Mg₄SSeTe₂ [P-42m, tetragonal] / PET-OMat-S (machine-learned potential) / lowest zone-center optical phonon frequency (negative if imaginary) 56.49 cm^-1
Ru₁₁Mo [R32, rhombohedral] / PET-OMAD-S (machine-learned potential) / lowest zone-center optical phonon frequency (negative if imaginary) 135.1 cm^-1
Mg₄CdSSe₄ [Imm2, orthorhombic] / PET-OMat-S (machine-learned potential) / lowest zone-center optical phonon frequency (negative if imaginary) 42.32 cm^-1
wurtzite AlN, +3% uniaxial strain along [11-20] / DFT-PBEsol / lowest zone-center optical phonon frequency (negative if imaginary) 235.1 cm^-1 / average high-frequency dielectric constant 4.600 / static refractive index n(0) averaged over directions 2.145; vs observed: unstrained AlN (P63mc): electronic permittivity 4.6; unstrained AlN (wurtzite, P63mc): refractive index 2.15 (300 K, infrared)
GaSe, two-dimensional crystal, +1.2% biaxial strain in its plane / DFT-PBE / lowest zone-center optical phonon frequency (negative if imaginary) 53.76 cm^-1
Cu2ClI [P4mm] / MACE-MPA-0+D3(BJ) (machine-learned potential) / lowest zone-center optical phonon frequency (negative if imaginary) 35.25 cm^-1
ordered Si₀.₅Ge₀.₅ [P6₃/mmc, hexagonal], -1.2% uniaxial strain along [11-20] / Tersoff (force field) / lowest zone-center optical phonon frequency (negative if imaginary) 76.76 cm^-1
PdAs₂ [I4/mmm, tetragonal] / PBE+D3(BJ) / lowest zone-center optical phonon frequency (negative if imaginary) 23.57 cm^-1
Mg2ZnO3 [Immm], -1% biaxial strain in the (010) plane / DFT-PBE / lowest zone-center optical phonon frequency (negative if imaginary) 161.2 cm^-1 / average high-frequency dielectric constant 3.782
AlGaIn₂S₆ [R3, rhombohedral] / MACE-MPA-0 (machine-learned potential) / lowest zone-center optical phonon frequency (negative if imaginary) 56.25 cm^-1
ordered In₀.₅Ga₀.₅N [P-4m2, tetragonal] / PET-OMat-S (machine-learned potential) / lowest zone-center optical phonon frequency (negative if imaginary) 145.9 cm^-1
LaAlSe3 [I-4m2] / DFT-PBEsol / lowest zone-center optical phonon frequency (negative if imaginary) 16.39 cm^-1
GaInCu₂O₄ [C2/m, monoclinic], at 2.5 GPa / MACE-MPA-0 (machine-learned potential) / lowest zone-center optical phonon frequency (negative if imaginary) 84.41 cm^-1
Al₂NP [R3m, rhombohedral] / MACE-MPA-0+D3(BJ) (machine-learned potential) / lowest zone-center optical phonon frequency (negative if imaginary) 156.1 cm^-1
ordered GaSe₀.₈₇₅S₀.₁₂₅ [Cm, monoclinic] / MACE-MPA-0+D3(BJ) (machine-learned potential) / lowest zone-center optical phonon frequency (negative if imaginary) 21.60 cm^-1
PtSe, two-dimensional crystal / DFT-PBEsol / lowest zone-center optical phonon frequency (negative if imaginary) 107.0 cm^-1